DFT results

We ran r2SCAN on Cs2Li2TiO4 (P-1) and found that its rms displacement of Ti along the a axis at 298 K is 0.085 Å, its rms displacement of Ti along the b axis at 298 K is 0.088 Å, its u_rms of Ti along c at 298 K is 0.103 Å, its rms displacement of O along the a axis at 298 K is 0.114 Å, its rms displacement of O along the b axis at 298 K is 0.122 Å and its u_rms of O along c at 298 K is 0.129 Å.

When holes in YSeS (Immm) is calculated with HSE06+SOC, the thermopower S with 1e+18 carriers/cm³ at 600 K is 675 uV/K, the thermopower S with 1e+19 carriers/cm³ at 600 K is 477 uV/K, the thermopower S with 1e+20 carriers/cm³ at 600 K is 282 uV/K and the thermopower S with 1e+21 carriers/cm³ at 600 K is 105 uV/K.